PBEsol predicts that a substitutional C impurity at the N site (C_N) in Zr2N (P4_2/mnm, #136) (site fraction 1/8) has a lattice constant a of 5.379 Å, a lattice constant c of 3.288 Å, a mean distance from the doped site to its 6 nearest neighbours of 2.278 Å and a change in volume per atom of 0.732 %. PBE predicts that Bi substituting for Mo (site 1 of 3) in TiMoN2 (P-6) (1 in 9) has a substitution energy of 5.4 eV. PBE predicts that KLaZr2O6 (P4/mmm, #123) has a volume of 14 Å³ per atom. SevenNet-l3i5 (machine-learned potential) gives a neutral H interstitial in theta-Al2Cu (I4/mcm) (24-atom cell, Al-rich) a formation energy of 0.7 eV. LDA gives Si4C(100) (I-4m2, #119) (7.0 Å thick film) (remark: doubtful: the cells may differ in a second way, such as a distortion that only some of them made, so their differences needn't come from the stated change) a work function of 5.0 eV. r2SCAN predicts that RbKBa3Sr3 (Pm, #6) has a density of 2.503 g/cm³, a mean distance to the nearest neighbour of 4.420 Å, a lattice constant a of 9.062 Å, a lattice constant b of 7.442 Å, a lattice constant c of 9.072 Å and a β of the conventional cell of 119.9 °. r2SCAN predicts that a sheet of HfSnSe4 (C2/m) (2 layers) has an ionization potential of 6.1 eV. r2SCAN predicts that MoRu2IrO8 (Pm, #6) has a density of states within about 0.4 eV of the Fermi level of 0.437 states/eV per atom, a spin polarisation near the Fermi level of 12.89 % and a largest spin moment on one atom of 0.994 μB.